Calculated properties

crystal; symmetry; case; method; calculated band gap [eV]; experiment
ZrAl3; Pm-3m, no. 221; at the lattice parameters of ZrIr3; DFT-PBEsol; 0.00; unstrained ZrAl3 (tetragonal, I4/mmm): band gap 0 eV (a metal, no gap)